Computed values

* Mo2C (Pbcn), O_{i} diffusion, along [001], the fastest diffusion direction: r2SCAN+rVV10 + harmonic transition-state theory on rescaled r2SCAN geometries and vibrations (remark: not checked against measurements; the lowest interstitial has a host atom off its site, which may take a high barrier to reach; in the undisturbed crystal it would dissolve less, bind to vacancies more strongly and perhaps move faster; most of the impurity would be trapped at vacancies, so a measured diffusivity would be lower; reaching this path from the most stable site may cost more) log₁₀ D (D in m²/s) at 100 °C -17.7, log₁₀ D (D in m²/s) at 400 °C -12.8, log₁₀ D (D in m²/s) at 800 °C -10.6, activation energy for diffusion from the Arrhenius slope at 400 °C 0.79 eV, log₁₀[D₀/(m² s⁻¹)] at 400 °C -6.9
* indium gallium oxide (amorphous, 1 In per 2 Ga), Ga atom (neighbours O at 1.89, 1.91, 1.92, 1.98 and 1.99 Å; nearest metal Ga at 2.94 Å), pristine structure from quench run 6: HSE06 ΔSCF on r2SCAN geometries (remark: not checked against measurements; a learned potential made the glass) Ga 2p chemical shift in binding energy, referenced to the average of all Ga sites in the defect-free film -0.54 eV
* SrF2 (Fm-3m), cubic fluorite, shear plane (001), shear direction [100], all other σ_ij = 0: r2SCAN (remark: past the first instability in r2SCAN) relative volume change at 49% shear strain 6.1 %
* 2H-MoSe2, Fe incorporated on the Mo sublattice, dopant-favourable growth limit, (Δμ_Fe, Δμ_Mo) = (-0.64, -1.89) eV with respect to the elements: r2SCAN+rVV10 with HSE06 band edges (remark: not checked against measurements) energy of formation for net charge +2 with the electron chemical potential at the VBM 1.57 eV, energy of formation for net charge +1 with the electron chemical potential at the VBM 1.39 eV, energy of formation for net charge 0 with the electron chemical potential at the VBM 1.69 eV, energy of formation for net charge -1 with the electron chemical potential at the VBM 2.52 eV, energy of formation for net charge -2 with the electron chemical potential at the VBM 3.66 eV, energy of formation for net charge -3 with the electron chemical potential at the VBM 5.09 eV